With optB88-vdW//rev-vdW-DF2, we obtain for the reaction CH2* → CH* + H* on N-terminated ε-TaN(10-11) (remark: not checked against measurements) a reaction energy (each species adsorbed separately) of -0.77 eV. With harmonic transition-state theory on optB88-vdW//rev-vdW-DF2, we obtain for Mo(NH2)F4(ad) → Mo(NH2)F3(ad) + F(ad) on β-Mo2N(001) (Mo/N-terminated) (remark: the same calculation in rev-vdW-DF2 missed its lab check on barriers) a log10 of the forward rate constant in s⁻¹ (200 °C) of 4.9, a log10 of the forward rate constant in s⁻¹ (300 °C) of 6.4, a log10 of the forward rate constant in s⁻¹ (400 °C) of 7.4 and a log10 of the backward rate constant in s⁻¹ (300 °C, per site at unit coverages) of 3.3. With r2SCAN + SOC, we obtain for InNa2 (C2221) (after r2SCAN structural relaxation, unit cell with a < c < b) (remark: its Fermi surface is small, so slight doping could change this greatly) a ballistic conductance per area (across the (001) plane) of 0.0257 ×10¹⁵ S/m², a ballistic conductance per area (across the (100) plane) of 0.0255 ×10¹⁵ S/m², a ballistic conductance per area (across the (010) plane) of 0.0206 ×10¹⁵ S/m², a ballistic conductance per area (across the (110) plane) of 0.0242 ×10¹⁵ S/m², a ballistic conductance per area (across the (101) plane) of 0.0259 ×10¹⁵ S/m² and a ballistic conductance per area (across the (011) plane) of 0.0253 ×10¹⁵ S/m². Calculations on the InSb model cluster In(OH)2(H2O)-SbH2 at the second transition state of its indium–antimony bond scission by H3PO4 in aqueous medium (3 further explicit waters, etchant at 1 mol/L, a path on which the metal first binds the new group; at this point: 2 H transfers) with B3LYP-D4/C-PCM yield a In-Sb distance (bond to the leaving group) of 2.769 Å and a magnitude of the imaginary frequency of 617 cm-1. Calculations on the gas-phase silylation SiHCl3 + SiH2Cl2 → SiHCl2SiHCl2 + HCl with PW6B95-D3(BJ)//ωB97X-D3(BJ) (remark: not checked against measurements) yield an activation enthalpy at 298 K (from separated reactants, singlet path) of 248.7 kJ/mol. Calculations on the etch step (*O)3SiCl + HCl(g) + H2O(g) → (*O)2SiCl2 + *OH + H2O(g) (HCl breaking the Si-O back bond, with H2O as the proton's relay) on amorphous SiO2 slab terminated with OH at an areal density of 4.1 nm⁻² (initial coordination shell of the reacting Si: 3 O at 1.60, 1.62 and 1.64 Å plus 1 Cl at 2.04 Å, scissile bond 1.64 Å, supercell area 1.45 nm²) with transition-state theory on RPBE//r2SCAN+rVV10 (remark: r2SCAN+rVV10 missed its lab check on barriers; one patch of a glass that a learned potential made; one site of one small amorphous model; the reference surface relaxed to a lower form; the surface is metastable, as it has a lower form) yield a log10 of the rate constant of crossing the barrier in s⁻¹ (from the adsorbed state, 25 °C) of -11.4 and a log10 of the rate constant of crossing the barrier in s⁻¹ (from the adsorbed state, 250 °C) of -1.6. Calculations on a neutral Pd atom interacting with a neutral Cd atom in vacuum (vs. Ecm, classical scattering on the repulsive part of V(r), lowest state found) with scalar-relativistic ωB97M-V (remark: not checked against measurements) yield a momentum-transfer cross section (at 100 eV) of 5.29 Å², a momentum-transfer cross section (at 300 eV) of 3.38 Å², a momentum-transfer cross section (at 1000 eV) of 1.88 Å² and a momentum-transfer cross section (at 3000 eV) of 1.04 Å². Calculations on Al on Hf's site next to F on O's site in HfO2 (Pca21) (in its lowest form at each charge) with DD-r2SCAN (remark: not checked against measurements) yield a lowest principal value of the elastic dipole (positive if it expands the crystal) (charge 0) of -8.2 eV, a middle principal value of the elastic dipole (positive if it expands the crystal) (charge 0) of -4.2 eV and a highest principal value of the elastic dipole (positive if it expands the crystal) (charge 0) of 2.6 eV.